Calculated properties

According to r2SCAN ΔSCF on r2SCAN+rVV10 geometries, a C atom (bonded to 2 H and C, and to Zn of the surface) of intact adsorbed GaEt3 on clean amorphous InGaZnO$_4$ surface (θ = 0.86 nm⁻²) (remark: its lab check passed, but had no case like this; one small patch, and a learned potential made the glass; partly dissociated, with a bond stretched by over 18%; at best metastable, as a reacted form is lower) has a core-level C 1s binding energy (from the vacuum level of the adsorbate-free surface, calibrated to one measured line) of 289.98 eV.
At the r²SCAN level, an O atom (bonded to 2 In and 2 Zn; 2.70 Å from the defect) at interstitial H (charge -1; as H on metal; nearest metals In at 1.7 Å, Zn at 2.4 Å, Zn at 2.4 Å, Zn at 2.5 Å and In at 2.8 Å) in a-InGaZnO (In:Ga:Zn = 3:1:2) (remark: such values missed their lab check; a learned potential made the glass; usually not the lowest form at this charge) shows a quadrupole coupling C_Q of ¹⁷O of -2.32 MHz and a field-gradient asymmetry η of 0.82.
At the HSE06-D3(BJ)//r2SCAN+rVV10 with a ωB97M-V cluster correction level, the etch step (*Si)SiF3 + HF(g) → *SiH + SiF4(g) (HF breaking the last Si-Si back bond; once the site has reacted with 2 HF) on Si(110), with one H on each top Si atom (1.25 nm² cell) (remark: r2SCAN+rVV10 missed its lab check on barriers) shows an activation barrier (from the adsorbed state) of 1.78 eV and a transition-state energy (relative to the separated reactants) of 1.60 eV.
According to r2SCAN + Boltzmann transport with electron-phonon scattering, rock-salt ScP (space group Fm-3m) (remark: this method missed its lab check on Hall coefficients for a constant mean free path; may not be converged; the functionals disagree on the Hall coefficient's sign) has an ordinary weak-field Hall coefficient at 295 K (negative if electron-like) of -1.32 ×10⁻¹⁰ m³/C and a phonon-limited Hall mobility at 295 K of 8.4 cm²/(V s).
According to r²SCAN, wurtzite AlN with Y on 25% of the cation sites, with the dopants filling whole columns along c (stress-free, Al36Y12N48 cell, uniform polarization reversal through the layered hexagonal structure) (remark: not checked against measurements) has a switching barrier of 316.9 meV per formula unit and an energy of the reversed state relative to the start, with the dopants left in place of 0.0 meV per formula unit.
At the r²SCAN level, interstitial H at the coherent twin boundary on (111) in cubic InAs (space group F-43m, no. 216) (ortho-twin, in the +1 charge state) shows a Bader charge of H (on the lowest site in the fault) of -0.32 e, a distance from H to its nearest atom (on the lowest site in the fault) of 1.534 Å, a Bader charge of H (far from the fault) of -0.32 e and a distance from H to its nearest atom (far from the fault) of 1.532 Å.
According to transition-state theory on r2SCAN+rVV10, the reaction FC6H4NH2 → FC6H4NH2* (which only swaps a proton with the surface) on non-crystalline HfO$_2$ with 6.7 surface OH groups per square nanometer (supercell area 1.19 nm², p$_{gas}$ = 10 Pa) (remark: this method missed its lab check on sticking probabilities; a lower path may exist; one patch of a glass that a learned potential made; other bonds change too; the saddle may be that of another motion; the step only swaps a proton, and leaves the molecule whole) has a log10 of the reverse rate constant in s⁻¹ (250 °C) of 2.2.
At the r²SCAN level, an O atom (bonded to 1 In and 2 Ga; 3.45 Å from the defect) at an O vacancy (charge 0; the missing O was bonded to 1 In and 2 Ga; nearest metals Ga at 1.6 Å, Ga at 1.9 Å, In at 2.0 Å, Ga at 3.2 Å and In at 3.2 Å) in amorphous InGaO_x (In/Ga = 3/1) (remark: not checked against measurements; a learned potential made the glass; with the core hole its sign may differ) shows an initial-state O 1s binding-energy shift (relative to its element's mean in the defect-free film) of -0.30 eV and an initial-state O 1s binding-energy shift (relative to the same atom without the defect) of -0.01 eV.
According to r2SCAN-D4//ωB97X-D3(BJ), the gas-phase dissociative electron attachment e⁻ + Si(NMe2)3(OH) → Si(NMe2)2(OH) + NMe2⁻ (remark: not checked against measurements) has a thermochemical threshold energy at 0 K of 3.47 eV.
At the LAK on r2SCAN geometries level, an O atom (neighbours Ga at 1.86 Å (which has 4 O), Ga at 1.91 Å (3 O), In at 2.09 Å (6 O); 3.94 Å from the defect) at an O vacancy holding one H (charge 0; as H on metal; the missing O was bonded to 1 In, 1 Ga and 1 Zn; nearest metals In at 1.9 Å, Zn at 2.1 Å, Ga at 2.3 Å, In at 3.3 Å and In at 3.4 Å) in a-InGaZnO (In:Ga:Zn = 2:3:1) (remark: a learned potential made the glass; it may ionize in a larger cell; this form is never the stable one in HSE06) shows a net s spin on the atom (in its PAW sphere) of 0.006 electrons and a net p spin on the atom (in its PAW sphere) of 0.045 electrons.
At the r2SCAN+rVV10 level, titanium-doped o-Hf$_{0.5}$Zr$_{0.5}$O$_2$ (Pbcn), dopant content 18.8% of cation sites (fully relaxed, single Hf$_{13}$Zr$_{13}$Ti$_6$O$_{64}$ SQS) (remark: not checked against measurements) shows an energy relative to the polar Pca21 phase of 24.0 meV per formula unit.
At the scalar-relativistic LDA level, a pair of neutral Se and I atoms in vacuum (ΔE = E$_{pair}$ − ΣE_atom, lowest electronic state identified) (remark: not checked against measurements) shows an interaction energy (0.7 Å apart) of 883.6 eV, an interaction energy (0.8 Å apart) of 536.2 eV, an interaction energy (0.9 Å apart) of 331.0 eV, an interaction energy (1 Å apart) of 211.5 eV, an interaction energy (1.1 Å apart) of 139.2 eV and an interaction energy (1.2 Å apart) of 93.03 eV.
At the r2SCAN+rVV10 level, InEt3 adsorbed on bare β-Ga2O3(010) (molecular adsorbate, areal density 0.73 nm⁻²) (remark: not checked against measurements; partly dissociated, with a bond stretched by over 18%; the surface is metastable, as it has a lower form; at best metastable, as a reacted form is lower in r2SCAN+rVV10; a bond of the surface opens) shows an adsorption energy (negative if bound) of -2.59 eV.
According to scalar-relativistic MP2, a pair of neutral Au and Hg atoms in vacuum (lowest-energy spin-unrestricted solution found) (remark: unlike r2SCAN's) has a net number of unpaired spins (0.45 Å apart) of 3.
At the r2SCAN + dilute-defect thermodynamics with r2SCAN vibrations level, the Cu self-interstitial (Cu$_\text{i}$) in tetragonal CuAl$_2$ (space group I4/mcm, no. 140) (lowest-energy non-dumbbell interstitial found, in an open site) (remark: not checked against measurements) shows a log10 of the equilibrium concentration per lattice site at 400 °C (stoichiometric crystal) of -8.0, a log10 of the equilibrium concentration per lattice site at 400 °C (0.2 at.% excess Al) of -9.4 and a log10 of the equilibrium concentration per lattice site at 400 °C (0.2 at.% excess Cu) of -6.6.
At the HSE06-D3//r2SCAN+rVV10 level, atomic O adsorbed on α-cristobalite SiO2(101) with 2.4 OSiMe3 and 2.4 OH per nm² (θ = 0.61 nm⁻²) (remark: not checked against measurements; distant slab atoms move, so it may depend on the cell's size; one of several forms of this termination; at best metastable, as a reacted form is lower in r2SCAN+rVV10; a bond of the surface opens) shows an adsorption energy (negative if bound) of -1.27 eV and an adsorption energy (against half a free O2 molecule) of 1.44 eV.